Simulation summary

| Formula | Symmetry | System | Functional | Result |
|---|---|---|---|---|
| SrHN | #63 | - | DFT (r2SCAN) | hole effective mass (harmonic mean over directions) 0.609 m0 |
| Ti2Se3(11-20) | #167 | slab thickness = 12.5 Å | DFT (r2SCAN) | surface formation energy 0.72 J/m2 |
| CaCo2Ga3 | #63 | Li at the Ga position (Li_Ga) (9-fold site), 1 of 12 replaced | SG4 | mean density of states in a window of roughly ±0.4 eV centred on EF 0.750 states/eV per atom |
| AgBSe2 | - | Al at the B position (Al_B) in a sheet, 1 of 8 replaced | hybrid DFT (HSE06) | substitutional energy -1.80 eV |